Relaxed structures from a DFT study of the recoil ejection of S from the surface of initially bare Mo(110), then modified (added S: 10.7 per nm²)

They can include metastable forms, forms that only their symmetry keeps from distorting, and reference structures, such as a clean host or a free molecule. Many lattices were held, and may come from another functional. Learned potentials proposed many of the starting structures, and made any amorphous part.

A slab (60 Mo and 9 S atoms), relaxed in r2SCAN with the first 24 atoms held:
69
Lattice="10.4275 0 0 -3.7918 8.0437 0 0 0 24.7" pbc="T T F"
Mo 1.422 0.67 2
Mo 6.636 0.67 2
Mo -0.948 2.011 2
Mo 4.266 2.011 2
Mo 1.896 3.352 2
Mo 7.11 3.352 2
Mo -0.474 4.692 2
Mo 4.74 4.692 2
Mo -2.844 6.033 2
Mo 2.37 6.033 2
Mo 0 7.373 2
Mo 5.214 7.373 2
Mo 0 0 4.223
Mo 5.214 0 4.223
Mo 2.844 1.341 4.223
Mo 8.058 1.341 4.223
Mo 0.474 2.681 4.223
Mo 5.688 2.681 4.223
Mo -1.896 4.022 4.223
Mo 3.318 4.022 4.223
Mo 0.948 5.363 4.223
Mo 6.162 5.363 4.223
Mo -1.422 6.703 4.223
Mo 3.792 6.703 4.223
Mo 1.403 0.676 6.432
Mo 4.258 2.009 6.437
Mo 7.116 3.335 6.447
Mo -0.455 4.678 6.443
Mo -2.842 6.03 6.45
Mo 2.377 6.032 6.429
Mo 5.211 7.389 6.433
Mo 6.646 0.669 6.468
Mo -0.947 2.015 6.473
Mo 1.894 3.344 6.472
Mo 4.736 4.694 6.454
Mo 0.002 7.379 6.455
Mo 3.287 3.993 8.645
Mo 6.129 5.364 8.569
Mo -1.41 6.726 8.566
Mo 1.456 8.041 8.643
Mo -0.002 0.014 8.699
Mo 2.858 1.341 8.71
Mo 8.087 1.3 8.729
Mo 0.48 2.625 8.727
Mo 5.719 2.662 8.67
Mo -1.871 3.978 8.685
Mo 0.949 5.331 8.678
Mo 3.791 6.698 8.705
Mo -2.797 5.943 10.724
Mo 7.027 3.439 10.811
Mo 4.645 4.53 10.83
Mo -0.497 4.809 10.809
Mo 0.193 7.349 10.839
Mo 4.16 1.95 10.909
Mo 2.486 6.072 10.906
Mo 1.446 0.464 11.039
Mo 6.71 0.774 11.048
Mo 1.771 3.356 11.043
Mo 5.361 7.219 11.041
Mo -0.961 2.046 11.127
S 6.211 5.221 12.508
S -1.345 6.574 12.511
S 4.953 0.537 12.64
S 3.073 4.562 12.636
S 10.207 0.465 12.74
S 2.514 1.811 12.664
S 7.662 2.22 12.712
S 0.053 3.548 12.71
S 3.636 7.256 12.658
